Calculated properties

When an O atom (bonded to 3 In; 3.19 Å from the defect) at an O vacancy holding two H (charge 0; as two H on metals; the missing O was bonded to 2 In and 2 Zn; nearest metals In at 2.0 Å, Zn at 2.2 Å, In at 2.3 Å, Zn at 2.5 Å and Zn at 3.5 Å) in low-density a-InGaZnO4 model with ρ = 5.53 g·cm⁻³ is calculated with HSE06 on r²SCAN geometries (remark: such values missed their lab check; a learned potential made the glass), the nuclear quadrupole coupling constant C_Q of ¹⁷O is 3.91 MHz.